Within DFT-r2SCAN, InAl3P3Sb in P3m1 (remark: without LO-TO splitting) is found to have a maximum zone-center phonon frequency (no LO-TO splitting) of 451 1/cm. Within DFT-r2SCAN, HgZn2CdSSe3 in Cm (-1.5% biaxial strain in the (001) plane) (remark: without LO-TO splitting) is found to have a maximum zone-center phonon frequency (no LO-TO splitting) of 276 1/cm. Within DFT-r2SCAN, Nb2S5 in C2/m, #12 (remark: doubtful: it relaxed to a cell whose proportions differ from the given one's by over 8%; without LO-TO splitting) is found to have a maximum zone-center phonon frequency (no LO-TO splitting) of 556 1/cm. Nb5TiN6 in P-62m, #189 was studied in DFT-PBEsol (remark: without LO-TO splitting), where its maximum zone-center phonon frequency (no LO-TO splitting) equals 672 1/cm. Within DFT-PBEsol, Au3W in P6_3/mmc, #194 (remark: without LO-TO splitting) is found to have a maximum zone-center phonon frequency (no LO-TO splitting) of 173 1/cm. Within DFT-HSE06, PtTi2Si2 in Immm, #71 (remark: without LO-TO splitting) is found to have a maximum zone-center phonon frequency (no LO-TO splitting) of 530 1/cm. Within SevenNet-0 (machine-learned potential), BiAu4Ba4Sb3 in P-43m, #215 (remark: without LO-TO splitting) is found to have a maximum zone-center phonon frequency (no LO-TO splitting) of 103 1/cm. HgPbS2 in P-3m1, #164 was studied in PET-OMAD-S (machine-learned potential) (remark: without LO-TO splitting), where its maximum zone-center phonon frequency (no LO-TO splitting) equals 225 1/cm. W4Mo in Fmmm (+2.4% uniaxial strain along [010], other dimensions held) was studied in DFT-r2SCAN (remark: without LO-TO splitting), where its maximum zone-center phonon frequency (no LO-TO splitting) equals 229 1/cm. Li3ClI2 in Imm2, #44 (+1.5% biaxial strain in the (001) plane, other dimensions held) was studied in DFT-r2SCAN (remark: without LO-TO splitting), where its maximum zone-center phonon frequency (no LO-TO splitting) equals 341 1/cm. Within DFT-HSE06, Sc2SiTe in R3m, #160 (remark: without LO-TO splitting) is found to have a maximum zone-center phonon frequency (no LO-TO splitting) of 317 1/cm. Ba4P2IBr in P2/m, #10 was studied in DFT-PBEsol (remark: without LO-TO splitting), where its maximum zone-center phonon frequency (no LO-TO splitting) equals 224 1/cm.